DFT results

La7Cu16AuO32 in P1, triclinic by r2SCAN+U → bulk modulus K 146 GPa
MoO3 (110) in P2_12_12_1, orthorhombic by r2SCAN+U (remark: perhaps lowered by a distortion) → surface energy 0.41 J/m^2
K2GaIO6 in Fm-3m, cubic by r²SCAN → crystal density 5.24 g/cm^3, E_compound − E_competing phases 118 meV atom⁻¹, crystal binding energy relative to isolated atoms 3.51 eV per atom
BaSrCuGaO3Se (001) in P4/nmm, tetragonal by HSE06, as a correction to r2SCAN+rVV10 → IP (HSE06) 2.28 eV, EA (HSE06, most stable surface) 0.87 eV
Al2Se3 in Imm2, orthorhombic by r²SCAN → ΔHf -1.00 eV per atom [lab value: Al2Se3 (phase not stated): formation enthalpy -135 kcal/mol (298 K)]
hcp Ru in P63/mmc, (0001) surface by r²SCAN → oxygen adsorption energy calculated with the r²SCAN functional -0.60 eV, carbon adsorption energy calculated with the r²SCAN functional 1.33 eV, r2SCAN adsorption energy of C relative to that of O 1.93 eV
K2Ca4Si8O21 in P-1, triclinic by r²SCAN → magnetization M 0.00 μB/atom
HfMo2In2C2 in P6_3/mmc, hexagonal by r²SCAN → bulk modulus K 164 GPa